Simulation summary

Formula & Space group & Method & Result \\
\hline
WFe2Pt & I-4m2 & r2SCAN & bulk modulus 236 GPa \\
V4Si2CN & P-3m1 & r2SCAN & mean Bader charge (V) 1.25 e; mean Bader charge (Si) -0.80 e; mean Bader charge (C) -1.71 e; mean Bader charge (N) -1.71 e \\
CoSrP & P2_13 & HSE06 & calculated band gap 0.00 eV \\
Al10Cr2Mg & Cmcm & r2SCAN & electrons per atom (filled shells, Cr 3d) 5.4; band centre from the Fermi level (filled shells, Cr 3d) -2.08 eV; electrons per atom (filled shells, Al 3p) 2.2; band centre from the Fermi level (filled shells, Al 3p) -3.93 eV \\